Calculations on the Zn_Al–v_N center in w-AlN (N↑ − N↓ equivalent to 1 μB at q = +1 and 0 μB at q = 0) with DD-r2SCAN (remark: such barriers missed their lab check, and real ones can be far lower) yield a Marcus barrier for hole capture in charge state 0 of 0.17 eV.
With HISS, we obtain for the point defect Ru_Ti in rutile TiO2 (P42/mnm) (N↑ − N↓ equivalent to 1 μB at q = +3 and 2 μB at q = +2) (remark: the carrier changes its orbital on the way; depends on the cell's size; such barriers missed their lab check, and real ones can be far lower) a nonradiative electron capture barrier in the Marcus approximation, charge state +3 before capture of 2.44 eV.
With DD-r2SCAN, we obtain for Mg on Zr's site in monoclinic ZrO2 (P21/c) (net spin 0 μB at charge 0 and 1 μB at charge -1) (remark: one charge is never the lowest (negative U); one vibration describes it poorly; the carrier changes its orbital on the way; the host also self-traps holes; from an extrapolated curve; such barriers missed their lab check, and real ones can be far lower) a Marcus barrier for hole capture in charge state -1 of 0.19 eV.
Calculations on the Hf_In–v_Ga center in ZnGaInO4 (P2/m) (cation-ordered structure, In site coordinated by 6 O, average distance 2.19 Å, total magnetic moment 1 μB for q = +1 and 2 μB for q = 0, metastable configuration for q = +1) with HISS (remark: may be a broken-symmetry spin state; one charge is never the lowest (negative U); the carrier's state changes on the way, so the curve is extrapolated; the carrier changes its orbital on the way; such barriers missed their lab check, and real ones can be far lower) yield a nonradiative electron capture barrier in the Marcus approximation, charge state +1 before capture of 0.69 eV.
With DD-r2SCAN, we obtain for the point defect Cr_Si in Si2N2O (Cmc21) (N↑ − N↓ equivalent to 2 μB at q = 0 and 3 μB at q = -1) (remark: such barriers missed their lab check, and real ones can be far lower) a nonradiative electron capture barrier in the Marcus approximation, charge state 0 before capture of 1.89 eV and a Marcus barrier for hole capture in charge state -1 of 1.23 eV.
Calculations on the point defect Al_C in cubic diamond (C) (N↑ − N↓ equivalent to 1 μB at q = 0 and 0 μB at q = -1) with r²SCAN (remark: from an extrapolated curve; such barriers missed their lab check, and real ones can be far lower) yield a Marcus barrier for hole capture in charge state -1 of 0.77 eV.
Calculations on the point defect H_i in alpha-quartz GeO2 (N↑ − N↓ equivalent to 1 μB at q = 0 and 0 μB at q = -1) with r²SCAN (remark: one charge is never the lowest (negative U); one vibration describes it poorly; from an extrapolated curve; such barriers missed their lab check, and real ones can be far lower) yield a nonradiative electron capture barrier in the Marcus approximation, charge state 0 before capture of 0.20 eV, a height of the crossing point above the initial-state minimum in the configuration coordinate diagram, hole capture at q = -1 of 0.38 eV and a Marcus barrier for hole capture in charge state -1 of 0.32 eV.
Calculations on the point defect v_Y in C-type Y2O3 (Y site in a shell of 6 O, mean radius 2.28 Å, charge states 0 and -1 with net moments of 1 μB and 0 μB respectively) with HSE (remark: one charge is never the lowest (negative U); the host also self-traps holes; such barriers missed their lab check, and real ones can be far lower) yield a Marcus barrier for hole capture in charge state -1 of 0.04 eV.
With HSE, we obtain for the point defect H_i in c-BN (N↑ − N↓ equivalent to 0 μB at q = +1 and 1 μB at q = 0) (remark: such barriers missed their lab check, and real ones can be far lower) a nonradiative electron capture barrier in the Marcus approximation, charge state +1 before capture of 0.28 eV.
With HSE, we obtain for the N_C–N_i center in 4H-SiC (C site with quasi-cubic stacking, spin magnetic moments of 1 μB in the +1 charge state and 0 μB in the 0 charge state, with the 0 state in a metastable atomic configuration) (remark: it has rearranged away from the named sites; the carrier changes its orbital on the way; such barriers missed their lab check, and real ones can be far lower) a Marcus barrier for hole capture in charge state 0 of 0.05 eV.
With HISS, we obtain for P on In's site in zinc-blende InP (F-43m) (net spin 0 μB at charge +2 and 1 μB at charge +1) (remark: such barriers missed their lab check, and real ones can be far lower) a nonradiative electron capture barrier in the Marcus approximation, charge state +2 before capture of 0.00 eV, a height of the crossing point above the initial-state minimum in the configuration coordinate diagram, hole capture at q = +1 of 0.07 eV and a Marcus barrier for hole capture in charge state +1 of 0.16 eV.
Calculations on the Pt_Si–C_i center in diamond cubic Si (spin-polarized, total moment 1 μB at charge state +1 and 0 μB at charge state 0, not the lowest-energy structure but a metastable one at charge state 0) with HSE (remark: the same atoms are lower as another defect; a lower electronic state was found; such barriers missed their lab check, and real ones can be far lower) yield a nonradiative electron capture barrier in the Marcus approximation, charge state +1 before capture of 1.16 eV, a height of the crossing point above the initial-state minimum in the configuration coordinate diagram, hole capture at q = 0 of 0.31 eV and a Marcus barrier for hole capture in charge state 0 of 0.30 eV.
Calculations on interstitial As in zinc-blende GaAs (F-43m) (net spin 0 μB at charge +1 and 1 μB at charge 0, in a metastable form at charge 0) with HISS (remark: other motions may carry the capture; one vibration describes it poorly; from an extrapolated curve; such barriers missed their lab check, and real ones can be far lower) yield a Marcus barrier for hole capture in charge state 0 of 0.06 eV.
Calculations on C on O's site in hexagonal La2O3 (P-3m1) (net spin 1 μB at charge +3 and 2 μB at charge +2, in a metastable form at charge +2) with DD-r2SCAN (remark: one charge is never the lowest (negative U); the host also self-traps holes; such barriers missed their lab check, and real ones can be far lower) yield a Marcus barrier for hole capture in charge state +2 of 2.27 eV.
With HSE, we obtain for the C_O–H_i center in bixbyite In2O3 (Ia-3) (spin-polarized, total moment 0 μB at charge state +3 and 1 μB at charge state +2, not the lowest-energy structure but a metastable one at charge state +3) (remark: it has rearranged away from the named sites; one charge is never the lowest (negative U); the host also self-traps holes; from an extrapolated curve; such barriers missed their lab check, and real ones can be far lower) a Marcus barrier for hole capture in charge state +2 of 0.00 eV.
Calculations on the Ti_Hf–N_i center in monoclinic HfO2 (N↑ − N↓ equivalent to 1 μB at q = 0 and 0 μB at q = -1) with DD-r2SCAN (remark: one charge is never the lowest (negative U); the host also self-traps holes; such barriers missed their lab check, and real ones can be far lower) yield a Marcus barrier for hole capture in charge state -1 of 0.34 eV.